First-principles data

| crystal | case | functional | result |
|---|---|---|---|
| third transition state in the aqueous cleavage of the Si-Si bond of SiH2(OH)-Si(GeH3)3 (a cluster model of SiGe) by HF | 3 further explicit waters, etchant at 1 mol/L, associative path; at this point: 2 H transfers | ωB97M-V/SMD//B3LYP-D4 | IAO partial charge of the central Si 1.42 e; IAO charge on the leaving Si -0.24 e |
| third transition state in the aqueous cleavage of the Si-Si bond of Si(GeH3)(SiH3)(OH)-SiH3 (a cluster model of SiGe) by OH⁻ | 3 further explicit waters, etchant at 1 mol/L, associative path; at this point: H transfer | ωB97M-V/SMD//B3LYP-D4 | IAO partial charge of the central Si 1.10 e; IAO charge on the leaving Si -0.05 e |
| second intermediate in the aqueous cleavage of the Si-H bond of Si(GeH3)2(SiH3)-H (a cluster model of SiGe) by OH⁻ | 3 further explicit waters, etchant at 1 mol/L, associative path; at this point: with the bond broken and a new group on the center | ωB97M-V/SMD//B3LYP-D4 | IAO partial charge of the central Si 0.59 e; IAO charge on the leaving H -0.50 e; new-bond Si–O Wiberg index 0.78 |
| the third transition state in the aqueous cleavage of the Si-Si bond of SiH2(OH)-SiF3 (a cluster model of silicon) by HF | 3 further explicit waters, etchant at 1 mol/L, associative path; at this point: Si-O forms and H transfer | ωB97M-V/SMD//B3LYP-D4 | IAO partial charge of the central Si 1.44 e; IAO charge on the leaving Si 1.36 e |
| third transition state in the aqueous cleavage of the Si-Si bond of SiH2(OH)-SiH2PH2 (a cluster model of phosphorus-doped silicon) by F⁻ | 3 further explicit waters, etchant at 1 mol/L, associative path; at this point: H transfer | ωB97M-V/SMD//B3LYP-D4 | IAO partial charge of the central Si 1.41 e; IAO charge on the leaving Si -0.01 e |
| the second transition state in the aqueous cleavage of the Si-Si bond of Si(BH3⁻)(SiH3)(OH)-SiH3 (a cluster model of silicon with boron) by HF | 3 further explicit waters, etchant at 1 mol/L, direct path with no adduct; at this point: 2 H transfers | ωB97M-V/SMD//B3LYP-D4 | IAO partial charge of the central Si 1.22 e; IAO charge on the leaving Si -0.08 e |
| 3rd TS for Si-Ge cleavage with HF2⁻(aq) as the etching species and the SiH2(OH)-GeH3 cluster standing in for SiGe | 3 further explicit waters, etchant at 1 mol/L, associative path; at this point: H transfer | ωB97M-V/SMD//B3LYP-D4 | IAO partial charge of the central Si 1.44 e; IAO charge on the leaving Ge -0.21 e |
| third intermediate in the aqueous cleavage of the Si-Si bond of SiH2(SiH3)-SiH3 (a cluster model of silicon) by HF2⁻ | 3 further explicit waters, etchant at 1 mol/L, associative path; at this point: with the bond broken and a new group on the center | ωB97M-V/SMD//B3LYP-D4 | IAO partial charge of the central Si 0.95 e; IAO charge on the leaving Si -0.27 e |